Calculated properties

| Compound | Space group | Method | Result |
|---|---|---|---|
| YScIn2N4 | C2/m, no. 12 | r2SCAN+D3(BJ)-ATM | lowest optical phonon frequency at Γ (imaginary shown as negative) 123.0 1/cm; ε_∞ (isotropic average) 8.023; direction-averaged n(0) 2.833 |
| Y2Ir2Ag | Immm, no. 71 | PET-OMat-S (machine-learned potential) | lowest optical phonon frequency at Γ (imaginary shown as negative) 76.65 1/cm |
| SrLa2AlO | P4/mmm, no. 123 | HSE06 | lowest optical phonon frequency at Γ (imaginary shown as negative) 80.28 1/cm |
| AgPF4 | P4/mmm | r2SCAN | lowest optical phonon frequency at Γ (imaginary shown as negative) -475.2 1/cm; ε_∞ (isotropic average) 3.994; direction-averaged n(0) 1.998 |